Computed values

MgZn₂S₂Se (I-4m2, no. 119), applied [110]–[001] shear of +2.25% | DFT-HSE06 | calculated smallest valence-to-conduction band gap at the same k-point: 3.134 eV
SrAg₂S₂ (I4₁/amd, no. 141), uniaxially strained by -1% along [110] | M08-SO | calculated smallest valence-to-conduction band gap at the same k-point: 4.800 eV
ordered ZnS₀.₂₅Se₀.₅Te₀.₂₅ (R3m, no. 160) | HISS+SOC | calculated smallest valence-to-conduction band gap at the same k-point: 1.396 eV | hole effective mass (harmonic mean over directions): 0.287 m0
Cs₃AuI₂ (I4/mmm, no. 139) | r²SCAN+D3(BJ) | calculated smallest valence-to-conduction band gap at the same k-point: 3.175 eV